Simulation summary

compound	space group	system	functional	remark	result
BaAl2As2	P21/c	electrons	HSE06 with spin–orbit coupling	-	thermopower S with 1e+18 carriers/cm³ at 900 K -672 μV/K; thermopower S with 1e+19 carriers/cm³ at 900 K -475 μV/K; thermopower S with 1e+20 carriers/cm³ at 900 K -282 μV/K; thermopower S with 1e+21 carriers/cm³ at 900 K -116 μV/K
HfZrO4	I41md	holes	HSE06 with spin–orbit coupling	-	thermopower S with 1e+18 carriers/cm³ at 900 K 722 μV/K; thermopower S with 1e+19 carriers/cm³ at 900 K 524 μV/K; thermopower S with 1e+20 carriers/cm³ at 900 K 328 μV/K; thermopower S with 1e+21 carriers/cm³ at 900 K 152 μV/K
pretulite (ScPO₄)	-	hole transport	r²SCAN with spin–orbit coupling	-	thermopower S with 1e+18 carriers/cm³ at 900 K 827 μV/K; thermopower S with 1e+19 carriers/cm³ at 900 K 629 μV/K; thermopower S with 1e+20 carriers/cm³ at 900 K 432 μV/K; thermopower S with 1e+21 carriers/cm³ at 900 K 247 μV/K
orthorhombic Ca₃CrN₄	Pnma, #62	conduction electrons	HSE06 with spin–orbit coupling	-	thermopower S with 1e+18 carriers/cm³ at 900 K -714 μV/K; thermopower S with 1e+19 carriers/cm³ at 900 K -516 μV/K; thermopower S with 1e+20 carriers/cm³ at 900 K -320 μV/K; thermopower S with 1e+21 carriers/cm³ at 900 K -139 μV/K
delafossite CuGaO₂	-	conduction electrons	HSE06 with spin–orbit coupling	-	thermopower S with 1e+18 carriers/cm³ at 900 K -542 μV/K; thermopower S with 1e+19 carriers/cm³ at 900 K -345 μV/K; thermopower S with 1e+20 carriers/cm³ at 900 K -162 μV/K
monoclinic BiTeO₄	Cc, #9	conduction electrons	r²SCAN with spin–orbit coupling	-	thermopower S with 1e+18 carriers/cm³ at 900 K -724 μV/K; thermopower S with 1e+19 carriers/cm³ at 900 K -526 μV/K; thermopower S with 1e+20 carriers/cm³ at 900 K -330 μV/K; thermopower S with 1e+21 carriers/cm³ at 900 K -144 μV/K
Cu2ZnSiTe2Se2	C2	holes	r²SCAN with spin–orbit coupling	The undoped crystal's own electrons and holes change the coefficient by 10 μV/K or more up to 10¹⁸ per cm³ at 600 K and up to 10¹⁹ at 900 K, and the second set's often at heavier doping and lower temperature too. Those values, of which some even have their sign reversed, hang on the gap, and on giving electrons and holes the same relaxation time. r2SCAN usually makes a gap too narrow. HSE06 gives these bands a gap of 1.24 eV	thermopower S with 1e+18 carriers/cm³ at 900 K -2 μV/K; thermopower S with 1e+19 carriers/cm³ at 900 K 455 μV/K; thermopower S with 1e+20 carriers/cm³ at 900 K 298 μV/K; thermopower S with 1e+21 carriers/cm³ at 900 K 145 μV/K
monoclinic KAlP₄O₁₂	C2/m, #12	conduction electrons	HSE06 with spin–orbit coupling	-	thermopower S with 1e+18 carriers/cm³ at 900 K -560 μV/K; thermopower S with 1e+19 carriers/cm³ at 900 K -363 μV/K; thermopower S with 1e+20 carriers/cm³ at 900 K -176 μV/K
NaVO2F2	P21	electrons	HSE06 with spin–orbit coupling	-	thermopower S with 1e+18 carriers/cm³ at 900 K -829 μV/K; thermopower S with 1e+19 carriers/cm³ at 900 K -631 μV/K; thermopower S with 1e+20 carriers/cm³ at 900 K -432 μV/K; thermopower S with 1e+21 carriers/cm³ at 900 K -230 μV/K
Sr3Se2S	Immm	holes	HSE06 with spin–orbit coupling	-	thermopower S with 1e+18 carriers/cm³ at 900 K 667 μV/K; thermopower S with 1e+19 carriers/cm³ at 900 K 470 μV/K; thermopower S with 1e+20 carriers/cm³ at 900 K 278 μV/K; thermopower S with 1e+21 carriers/cm³ at 900 K 124 μV/K
triclinic BaCaAs₂O₇	P1̄, #2	hole transport	HSE06 with spin–orbit coupling	The holes are so heavy that they may hop rather than move in bands, which the calculation assumes	thermopower S with 1e+18 carriers/cm³ at 900 K 835 μV/K; thermopower S with 1e+19 carriers/cm³ at 900 K 637 μV/K; thermopower S with 1e+20 carriers/cm³ at 900 K 438 μV/K; thermopower S with 1e+21 carriers/cm³ at 900 K 240 μV/K
monoclinic Ba₂SrGa₂As₄	C2/m, #12	hole transport	HSE06 with spin–orbit coupling	-	thermopower S with 1e+18 carriers/cm³ at 900 K -102 μV/K; thermopower S with 1e+19 carriers/cm³ at 900 K 95 μV/K; thermopower S with 1e+20 carriers/cm³ at 900 K 254 μV/K; thermopower S with 1e+21 carriers/cm³ at 900 K 94 μV/K
tetragonal Rb₃PtH₅	P4/mbm, #127	conduction electrons	r²SCAN with spin–orbit coupling	-	thermopower S with 1e+18 carriers/cm³ at 900 K -737 μV/K; thermopower S with 1e+19 carriers/cm³ at 900 K -538 μV/K; thermopower S with 1e+20 carriers/cm³ at 900 K -340 μV/K; thermopower S with 1e+21 carriers/cm³ at 900 K -143 μV/K
hexagonal CuRhO₂	P6₃/mmc, #194	hole transport	r²SCAN with spin–orbit coupling	The undoped crystal's own electrons and holes change the coefficient by 10 μV/K or more up to 10¹⁹ per cm³ at 900 K, and the second set's often at heavier doping and lower temperature too. Those values, of which some even have their sign reversed, hang on the gap, and on giving electrons and holes the same relaxation time. r2SCAN usually makes a gap too narrow. HSE06 gives these bands a gap of 2.25 eV	thermopower S with 1e+18 carriers/cm³ at 900 K -233 μV/K; thermopower S with 1e+19 carriers/cm³ at 900 K 527 μV/K; thermopower S with 1e+20 carriers/cm³ at 900 K 434 μV/K; thermopower S with 1e+21 carriers/cm³ at 900 K 241 μV/K
orthorhombic SiAsSe	Pnna, #52	hole transport	r²SCAN with spin–orbit coupling	-	thermopower S with 1e+18 carriers/cm³ at 900 K 765 μV/K; thermopower S with 1e+19 carriers/cm³ at 900 K 567 μV/K; thermopower S with 1e+20 carriers/cm³ at 900 K 368 μV/K; thermopower S with 1e+21 carriers/cm³ at 900 K 172 μV/K
hexagonal KSnAs	P6₃mc, #186	conduction electrons	r²SCAN with spin–orbit coupling	The undoped crystal's own electrons and holes change the coefficient by 10 μV/K or more up to 10¹⁸ per cm³ at 900 K, and the second set's often at heavier doping and lower temperature too. Those values hang on the gap, and on giving electrons and holes the same relaxation time. r2SCAN usually makes a gap too narrow. HSE06 gives these bands a gap of 0.87 eV	thermopower S with 1e+18 carriers/cm³ at 900 K -476 μV/K; thermopower S with 1e+19 carriers/cm³ at 900 K -402 μV/K; thermopower S with 1e+20 carriers/cm³ at 900 K -250 μV/K; thermopower S with 1e+21 carriers/cm³ at 900 K -113 μV/K